ZrN on an InGaP2(001) substrate by r2SCAN meta-GGA => specific interfacial energy 1.18 J/m²
WN(0001) contact on CuPN2(110) by r2SCAN+rVV10 with HSE06 band edges (remark: this method failed a lab check: a barrier's change between two metals on one substrate) => Schottky barrier height for electrons 1.67 eV, Schottky barrier height for holes 1.62 eV
Er2Pt on an α-Ga2O3(0001) substrate by r2SCAN with HSE06 band edges (remark: this method failed its lab check; 4f levels left out) => Schottky barrier height for electrons -0.02 eV, Schottky barrier height for holes 4.64 eV
NbAu2 on ZnSe(001) by r2SCAN meta-GGA => specific interfacial energy 1.11 J/m²
PtGe(001) contact on FeS2(100) by r2SCAN+rVV10 with HSE06 band edges (remark: this method failed a lab check: a barrier's change between two metals on one substrate) => Schottky barrier height for electrons 0.66 eV, Schottky barrier height for holes 1.58 eV
monolayer phosphorene on Tl(0001) by r2SCAN+rVV10 => ideal work of separation (unrelaxed) 0.539 J/m², interfacial spacing 3.113 Å, work function Φ of the contact 3.629 eV, sheet-induced vacuum level shift 0.714 eV
Pm-3m YPd3(100) on Fm-3m NiO(100) by r2SCAN+rVV10 (remark: this method failed a lab check: work of separation) => work per unit area to separate the interface into two free surfaces 2.26 J/m²
ZrO2 with a crystalline Hf3Al overlayer, with 7 interfacial O atoms per nm² by r2SCAN meta-GGA (remark: a learned potential made the glass; this method failed its lab check) => gate electrode EWF 3.815 eV
FePt(001) deposited on Nd(0001) by r2SCAN+rVV10 => work per unit area to separate the interface into two free surfaces 3.73 J/m², smallest cross-interface atomic separation 2.72 Å, contact potential difference 1.78 eV
CaMg2As2(0001) on MnTiO3(0001) by r2SCAN+rVV10 with HSE06 band edges => hole barrier from CaMg2As2 into MnTiO3 2.04 eV, electron barrier from MnTiO3 into CaMg2As2 0.53 eV
AlB2-type YSi2(10-11) deposited on HfMo2(100) by r2SCAN+rVV10 => work per unit area to separate the interface into two free surfaces 4.00 J/m², smallest cross-interface atomic separation 2.43 Å, contact potential difference 0.35 eV
TaN(10-10) (P-6m2) deposited on Ba2SnO4(001) by r2SCAN+rVV10 (remark: this method failed a lab check: work of separation) => work per unit area to separate the interface into two free surfaces 0.72 J/m²
TiSi2(111) (Fddd) deposited on Ti6Ge5(011) by r2SCAN+rVV10 => work per unit area to separate the interface into two free surfaces 3.28 J/m², smallest cross-interface atomic separation 2.39 Å, contact potential difference 0.76 eV
Mo3Ge on an AlGaN2(10-10) substrate by r2SCAN with HSE06 band edges (remark: this method failed its lab check) => Schottky barrier height for electrons 1.82 eV, Schottky barrier height for holes 2.36 eV
Pd(100) contact on ZnSe2(100) by r2SCAN+rVV10 with HSE06 band edges (remark: this method failed a lab check: a barrier's change between two metals on one substrate) => Schottky barrier height for electrons 1.53 eV, Schottky barrier height for holes 0.12 eV
Al2O3 with a TiV overlayer by r2SCAN meta-GGA (remark: a learned potential made the glass; this method failed a lab check: effective work function on HfO₂) => gate electrode EWF 3.684 eV
TiSi(210) deposited on BAs(110) by r2SCAN+rVV10 (remark: this method failed a lab check: work of separation) => work per unit area to separate the interface into two free surfaces 1.82 J/m²
Ag(001) on top of β-gallia-type Ga2O3(010) by r2SCAN+rVV10 with HSE06 band edges => Schottky barrier height for electrons 1.41 eV
P63/mmc Co(0001) on Pm-3m SrZrO3(100) by r2SCAN+rVV10 with HSE06 band edges (remark: this method failed a lab check: a barrier's change between two metals on one substrate) => Schottky barrier height for electrons 2.13 eV, Schottky barrier height for holes 2.72 eV
crystalline HfYN2 on amorphous HfO2 with 4.5 O/nm² between them by r2SCAN meta-GGA (remark: a learned potential made the glass; this method failed its lab check) => gate electrode EWF 3.984 eV
LiTl(100) deposited on CrGeTe3(0001) by r2SCAN+rVV10 (remark: this method failed a lab check: work of separation) => work per unit area to separate the interface into two free surfaces 0.85 J/m²
β-AlGaO3/β-In0.25Al0.75GaO3 interface on a (001) β-AlGaO3 substrate by a dielectric-dependent hybrid + spin-orbit coupling (remark: this method failed a lab check: barrier for holes) => hole barrier from β-AlGaO3 into β-In0.25Al0.75GaO3 -0.141 eV
TaRu(101) deposited on Ti2AlN(10-10) by r2SCAN+rVV10 => work per unit area to separate the interface into two free surfaces 2.85 J/m², smallest cross-interface atomic separation 2.21 Å, contact potential difference 0.65 eV
P42/mnm IrO2(110) on R-3m HgIn(11-20) by r2SCAN+rVV10 => work per unit area to separate the interface into two free surfaces 2.13 J/m², smallest cross-interface atomic separation 2.13 Å, contact potential difference 2.04 eV
Fm-3m Ba2MgWO6(110) on P-4m2 InGaAs2(112) [zincblende (110)] by r2SCAN+rVV10 => work per unit area to separate the interface into two free surfaces 0.72 J/m², smallest cross-interface atomic separation 2.18 Å, interfacial dipole shift -1.20 eV
Al0.9375In0.0625As/Ga0.625Al0.375As interface on a (001) GaAs substrate by HSE06 + spin-orbit coupling => electron barrier from Al0.9375In0.0625As into Ga0.625Al0.375As 0.183 eV, hole barrier from Al0.9375In0.0625As into Ga0.625Al0.375As -0.293 eV, calculated bandgap of Al0.9375In0.0625As 1.923 eV, calculated bandgap of Ga0.625Al0.375As 1.812 eV
RhSb on a β-Ga2O3(100) substrate by r2SCAN with HSE06 band edges (remark: this method failed its lab check) => Schottky barrier height for electrons 1.06 eV, Schottky barrier height for holes 3.13 eV
ScIr on a Ge(100) substrate by r2SCAN meta-GGA => specific interfacial energy 0.62 J/m²
AlN/In0.25Al0.625Ga0.125N interface on a (0001) GaN substrate by HSE06 + spin-orbit coupling => electron barrier from AlN into In0.25Al0.625Ga0.125N -1.398 eV, calculated bandgap of AlN 5.080 eV, calculated bandgap of In0.25Al0.625Ga0.125N 3.343 eV
As(0001) deposited on YPt2(111) by r2SCAN+rVV10 => work per unit area to separate the interface into two free surfaces 1.70 J/m², smallest cross-interface atomic separation 2.37 Å, contact potential difference 0.45 eV
Ga4GeO8(20-1) on SrS2(100) by r2SCAN+rVV10 with HSE06 band edges => hole barrier from Ga4GeO8 into SrS2 -3.96 eV, electron barrier from SrS2 into Ga4GeO8 -2.08 eV
BaZrO3(110) deposited on LaYO3(100) by r2SCAN+rVV10 => work per unit area to separate the interface into two free surfaces 2.73 J/m², smallest cross-interface atomic separation 2.11 Å, interfacial dipole shift 0.42 eV